With r²SCAN+rVV10, we obtain for Fm-3m NaCl(100) on Fd-3m Si(100) a work of separation of 0.325 J/m^2, a shortest interfacial contact distance of 2.88 angstrom and a dipole-induced potential shift at the interface of -1.77 eV.
With r²SCAN+rVV10, we obtain for ZnGa₂O₄(110) [Fd3̄m] with a HoRh(110) [Pm3̄m] overlayer (remark: this method failed a lab check: work of separation) a work of separation of 2.81 J/m^2.
Calculations on I4/mcm W5Si3(110) on Pm-3m HoRh(110) with r²SCAN+rVV10 yield a work of separation of 3.52 J/m^2, a shortest interfacial contact distance of 2.65 angstrom and a contact potential of 0.990 eV.
With r²SCAN+rVV10, we obtain for Fm-3m Cu(100) on C2/c Ba2ZnO3(001) (remark: this method failed a lab check: work of separation) a work of separation of 1.07 J/m^2.
Calculations on HfO₂(110) [Fm3̄m] with a La₂O₂Se(0001) [P3̄m1] overlayer, fit 2 with r²SCAN+rVV10 yield a work of separation of 2.09 J/m^2, a shortest interfacial contact distance of 2.08 angstrom and a dipole-induced potential shift at the interface of -0.613 eV.
Calculations on F-43m CdSe(110) on I4/mmm Dy2O2Te(103) with r²SCAN+rVV10 yield a work of separation of 0.787 J/m^2, a shortest interfacial contact distance of 2.29 angstrom and a dipole-induced potential shift at the interface of 0.823 eV.
Calculations on NdGa₂(0001) [P6/mmm] with a LaGa₂(0001) [P6/mmm] overlayer, fit 4 with r²SCAN+rVV10 yield a work of separation of 3.37 J/m^2, a shortest interfacial contact distance of 3.26 angstrom and a contact potential of 0.797 eV.
Calculations on P63/mmc Ti2AlC(0001) on Pm-3m Ti3AlN(111) with r²SCAN+rVV10 yield a work of separation of 5.22 J/m^2, a shortest interfacial contact distance of 2.09 angstrom and a contact potential of -0.268 eV.
With r²SCAN+rVV10, we obtain for TiS₂(0001) [P3̄m1] with a TeO₂(100) [P4₁2₁2] overlayer a work of separation of 0.208 J/m^2, a shortest interfacial contact distance of 3.20 angstrom and a dipole-induced potential shift at the interface of -0.263 eV.
Calculations on BeSe(100) [F4̄3m] with a Zr₃GeO₈(001) [I4̄2m] overlayer with r²SCAN+rVV10 yield a work of separation of 2.13 J/m^2, a shortest interfacial contact distance of 1.62 angstrom and a dipole-induced potential shift at the interface of -0.882 eV.
Calculations on MoTe₂(0001) [P6₃/mmc] with a SnO₂(100) [P4₂/mnm] overlayer with r²SCAN+rVV10 yield a work of separation of 0.378 J/m^2, a shortest interfacial contact distance of 3.18 angstrom and a dipole-induced potential shift at the interface of 0.950 eV.
With r²SCAN+rVV10, we obtain for LiNbO₂(0001) [P6₃/mmc] with an Au(111) [Fm3̄m] overlayer (remark: this method failed a lab check: work of separation) a work of separation of 1.15 J/m^2.